Computed values

Within r2SCAN on r2SCAN+rVV10 geometries, a substrate-free Hf0.5Zr0.5O2 film with a thickness of 8 cation layers, cut parallel to the (101) plane of the polar Pca21 crystal (polar axis c, Hf and Zr in alternate planes, with 1 × (O²⁻ added on the positive face and O²⁻ taken off on the negative face) per 37 Å² cell) (remark: not checked against measurements) is found to have an energy of the parent bulk crystal relative to the bulk monoclinic (P21/c) phase of 54.6 meV per cation.

Within one-shot HSE06 on r2SCAN+rVV10 orbitals and geometries, a t-HfO2 (112) slab in vacuum (P42/nmc, 5 cation layers) (indexed with a = 3.6 Å, b = 3.6 Å, c = 5.2 Å, no adsorbates, symmetry imposed) (remark: not checked against measurements) is found to have an energy of the parent bulk crystal relative to the bulk monoclinic (P21/c) phase of 155.5 meV per cation.

a c-ZrO2 (110) slab in vacuum (Fm-3m, 3 cation layers) (uncovered surfaces, symmetry kept fixed) was studied in PBEsol on r2SCAN+rVV10 geometries (remark: not checked against measurements), where its energy of the parent bulk crystal relative to the bulk monoclinic (P21/c) phase equals 143.3 meV per cation.